{"formula": "Bi3SbAs4", "sg": "Pm-3m", "xc": "HSE06", "theoretical bandgap energy [eV]": 0.00}
{"formula": "monoclinic K2SeCl8", "sg": "#12", "xc": "HSE06", "theoretical bandgap energy [eV]": 2.80}